r²SCAN gives the neutral Th vacancy in Th₅Pb₄ [P6₃/mcm] (Wyckoff position 4d (1/3, 2/3, 0), Th-rich conditions) a unrelaxed formation energy of 1.85 eV. r²SCAN predicts that the neutral Sc vacancy in Sc₂Ni₂In [P4/mbm] (Sc-rich) (remark: ends as Ni on Sc's site beside a vacancy of Ni) has a unrelaxed formation energy of 3.65 eV and a change of net moment of 0.0 μB. r²SCAN predicts that the neutral Y vacancy in YPtP [P6̄m2] (Y-rich) has a unrelaxed formation energy of 4.77 eV and a change of net moment of 0.0 μB. r²SCAN predicts that a neutral Si vacancy in ZrMoSi [Pnma] (Si-rich) has a unrelaxed formation energy of 4.25 eV. r²SCAN predicts that the neutral Si vacancy in hexagonal TaSi₂ (Si-rich) has a unrelaxed formation energy of 2.38 eV and a change of net moment of 0.0 μB. r²SCAN gives the neutral Ga vacancy in Zr₃Mn₂Ga₆ [Pmmn] (Wyck. 4f, frac. coords [0.01, 0.25, 0.55], Ga-rich regime) a unrelaxed formation energy of 1.83 eV and a change of net moment of 0.0 μB. r2SCAN+rVV10 predicts that the neutral Te vacancy in Y₈SiTe₃Se₃ [R3̄m] (Te-rich) has a unrelaxed formation energy of 4.12 eV. r2SCAN+rVV10 gives a neutral S vacancy in Ba4In2Te2S5 [P4/mbm] (site 8k at 0.34 0.84 0.2, S-rich) a unrelaxed formation energy of 3.48 eV and a change of net moment of 0.0 μB.